Simulation summary

the reaction (CH3)3CNH2* → (CH3)3CNH* + H* on Mo(110) precovered with 1.7 PhEt per nm², 1.75 nm² cell, PhEt: ethylbenzene; harmonic transition-state theory on optB88-vdW//rev-vdW-DF2 (remark: the same calculation in rev-vdW-DF2 missed its lab check on clean surfaces' barriers; the barrier may be too high, as the path starts above the reactants' lowest state; the layer rearranges into a higher form than its reference, and a lower one may exist; the search may have missed a lower arrangement of the layer; any barrier to entering the layer is left out; may be too fast, as any rise to the separated fragments isn't counted); log10 of the reaction probability per collision from the gas (300 °C, if the layer doesn't block it) -1.0
conversion of adsorbed N₂H₄ to adsorbed NH₂NH plus adsorbed hydrogen on Ru(101̄5) covered beforehand by 1.2 DMPD per nm², 1.69 nm² cell, dmpd: 2,4-dimethylpentadienyl; harmonic transition-state theory on rev-vdW-DF2 (remark: this method missed its lab check on clean surfaces' barriers; any barrier to entering the layer is left out); log10 of the reaction probability per collision from the gas (300 °C, if the layer doesn't block it) 0.0